DFT results

Compound  Functional  Remark  Segregation energy relative to the most stable site in bulk Cu (negative = favourable) [eV]
Cl diffusion along the Σ5 (001) twist grain boundary in fcc Cu  PBEsol  the same calculation in r2SCAN missed its lab check  -0.80